orthorhombic SSe2Zn3 (Imm2, No. 44) was studied in LDA, where its CBM effective mass equals 0.11 m_e.
tetragonal scheelite INaO4 ((001) biaxial strain, ε = +1.5%) was studied in LDA, where its CBM effective mass equals 0.52 m_e.
cubic CaGeO6Ti2 (Fm-3m, No. 225) was studied in PBEsol, where its CBM effective mass equals 0.55 m_e.
Within PBE, tetragonal O6Pb2SnTi (P4mm, No. 99) is found to have a CBM effective mass of 0.46 m_e.
Within WC, trigonal BN3Sc2 (P3m1, No. 156) is found to have a CBM effective mass of 0.29 m_e.
orthorhombic ordered Mg0.4Zn0.6O (Imm2, No. 44) ((001) biaxial strain, ε = +1%) was studied in LDA, where its CBM effective mass equals 0.24 m_e.
orthorhombic GeO6Si2 (C222, No. 21) ((001) biaxial strain, ε = -0.5%) was studied in PBEsol, where its CBM effective mass equals 0.66 m_e.
orthorhombic Co3Rb2S4 (Fmmm, No. 69) was studied in WC (remark: doubtful), where its CBM effective mass equals 3.00 m_e.